{"formula": "alpha-gallium nitride", "case": "In_{Ga}–V_{N}, M_tot = 0 μ_B at q = +3, M_tot = 1 μ_B at q = +2", "xc": "DD-r2SCAN", "remark": "such barriers missed their lab check, and real ones can be far lower", "Marcus capture barrier (electron capture at charge +3) [eV]": 2.01, "classical capture barrier from the configuration-coordinate curves (hole capture at charge +2) [eV]": 0.10, "Marcus capture barrier (hole capture at charge +2) [eV]": 0.10}
{"formula": "wurtzite AlN", "sg": "P63mc", "case": "Si on N's site, net spin 1 μB at charge +4 and 2 μB at charge +3", "xc": "r2SCAN", "remark": "it has rearranged away from the named sites; one charge is never the lowest (negative U); a lower electronic state was found; an unsure charge correction; one vibration describes it poorly; such barriers missed their lab check, and real ones can be far lower", "Marcus capture barrier (electron capture at charge +4) [eV]": 1.42, "classical capture barrier from the configuration-coordinate curves (hole capture at charge +3) [eV]": 0.22, "Marcus capture barrier (hole capture at charge +3) [eV]": 0.20}
{"formula": "IGZO", "sg": "P2/m, no. 10", "case": "O_{i} defect, ordered cations, spin moment of 1 μB in the +1 charge state and 0 μB in the 0 charge state", "xc": "HSE06", "remark": "from an extrapolated curve; such barriers missed their lab check, and real ones can be far lower", "Marcus capture barrier (electron capture at charge +1) [eV]": 0.15, "classical capture barrier from the configuration-coordinate curves (hole capture at charge 0) [eV]": 0.05, "Marcus capture barrier (hole capture at charge 0) [eV]": 0.06}
{"formula": "α-Al2O3", "sg": "R-3c", "case": "interstitial Rh, net spin 0 μB at charge +3 and 1 μB at charge +2, in a metastable form at charge +3", "xc": "HSE06", "remark": "such barriers missed their lab check, and real ones can be far lower", "Marcus capture barrier (electron capture at charge +3) [eV]": 1.54, "classical capture barrier from the configuration-coordinate curves (hole capture at charge +2) [eV]": 0.49, "Marcus capture barrier (hole capture at charge +2) [eV]": 0.38}
{"formula": "quartz (silica)", "sg": "P3221, no. 154", "case": "Si_{i} defect, total magnetic moment 0 μB for q = +2 and 1 μB for q = +1, metastable configuration at q = +2", "xc": "HISS", "remark": "one vibration describes it poorly; the carrier changes its orbital on the way; such barriers missed their lab check, and real ones can be far lower", "Marcus capture barrier (electron capture at charge +2) [eV]": 0.35, "classical capture barrier from the configuration-coordinate curves (hole capture at charge +1) [eV]": 1.35, "Marcus capture barrier (hole capture at charge +1) [eV]": 0.31}
{"formula": "β-silicon nitride", "case": "H_{i} defect, total magnetic moment 1 μB for q = 0 and 0 μB for q = -1, metastable configuration at q = -1", "xc": "HSE06", "remark": "one charge is never the lowest (negative U); one vibration describes it poorly; such barriers missed their lab check, and real ones can be far lower", "Marcus capture barrier (hole capture at charge -1) [eV]": 0.13}
{"formula": "4H-silicon carbide", "sg": "P63mc, no. 186", "case": "B_{Si}–V_{Si}, hh configuration (hexagonal Si site + hexagonal Si site), total magnetic moment 1 μB for q = 0 and 0 μB for q = -1", "xc": "DD-r2SCAN", "remark": "the same atoms are lower as another defect; may be a broken-symmetry spin state; the spin is unsure; such barriers missed their lab check, and real ones can be far lower", "Marcus capture barrier (electron capture at charge 0) [eV]": 1.60, "classical capture barrier from the configuration-coordinate curves (hole capture at charge -1) [eV]": 0.40, "Marcus capture barrier (hole capture at charge -1) [eV]": 0.10}
{"formula": "monoclinic HfO2", "sg": "P21/c", "case": "interstitial F, net spin 2 μB at charge +1 and 1 μB at charge 0, in a metastable form at charge 0", "xc": "HSE06", "remark": "the same atoms are lower as another defect; from an extrapolated curve; such barriers missed their lab check, and real ones can be far lower", "Marcus capture barrier (electron capture at charge +1) [eV]": 2.34}